At the r2SCAN level, P substituting for S (2-fold site) in SrB2S4 [R-3] (1 in 24) shows a total magnetization of the cell of 1.018 Bohr magnetons and a maximum local spin moment of 0.287 Bohr magnetons.
At the r2SCAN level, the Al1 O8 Sc1 Ta2 (100) surface [No. 65] (9.7 Å film) shows a surface energy of 2.51 J m⁻².